Computed values

Within HSE06 ΔSCF on r2SCAN geometries, a hydroxyl's O at interstitial H (charge +1) in amorphous indium gallium zinc oxide with an atomic ratio of In:Ga:Zn = 3:2:1 (remark: a learned potential made the glass; some sites include a lasting rearrangement of the glass) is found to have a scatter (1σ) of the core-level O 1s binding-energy shift (over 32 sites) of 0.38 eV. A hydroxyl's O at interstitial H (charge -1; with two electrons trapped on metals) in a-InGaZnO4 at a low density of 5.24 g/cm³ was studied in LAK ΔSCF on r2SCAN geometries (remark: a learned potential made the glass; some sites may ionize in a larger cell; some sites aren't minima in HSE06; most sites include a lasting rearrangement of the glass; most sites are probably less stable than at charge +1), where its scatter (1σ) of the core-level O 1s binding-energy shift (over 34 sites) equals 0.42 eV. A hydroxyl's O at interstitial H (charge +1) in amorphous indium gallium zinc oxide with an atomic ratio of In:Ga:Zn = 5:1:6 was studied in r2SCAN ΔSCF (remark: a learned potential made the glass; some sites aren't minima in HSE06; some sites include a lasting rearrangement of the glass), where its scatter (1σ) of the core-level O 1s binding-energy shift (over 30 sites) equals 0.39 eV.